First-principles data

Q: What does HSE06 give for monoclinic Ag2 Ge1 Hg1 S3 Se1 [Cm]?
A: The theoretical largest spacing between adjacent energy levels near the Fermi level is 1.063 eV and the theoretical electronic gap between occupied and empty levels is 1.063 eV.

Task: estimate the r2SCAN+D3(BJ) result for monoclinic Nb1 Te3 [P21/m].
Answer: ΔH_f -0.38 eV per atom

Q: What does PBEsol give for a (001)-oriented slab of Co1 Ti2 (approximately 10 Å thick, {100} in cubic notation)?
A: The near-Fermi-level density of states (DOS, window half-width ≈ 0.2 eV) is 1.393 states/eV per atom and the largest local magnetic moment (spin contribution) is 0.000 μ_B.

Q: What does optB88-vdW give for a substitutional Sr impurity at the Y site in tetragonal B2 C2 Y1 [I4/mcm] (site fraction 1/8)?
A: The near-Fermi-level density of states (DOS, window half-width ≈ 0.4 eV) is 0.166 states/eV per atom.